Computed values

r2SCAN run on Cd2Br3 (P-3m1, trigonal) finished: high-frequency dielectric constant ε_∞ (r2SCAN) = 4.17
r2SCAN run on Ca26MgO27 (Fm-3m, cubic) finished: high-frequency dielectric constant ε_∞ (r2SCAN) = 3.52
r2SCAN run on CaI2 (P-3m1, trigonal) finished: high-frequency dielectric constant ε_∞ (r2SCAN) = 3.57
r2SCAN run on ThNF (R-3m) finished: high-frequency dielectric constant ε_∞ (r2SCAN) = 4.93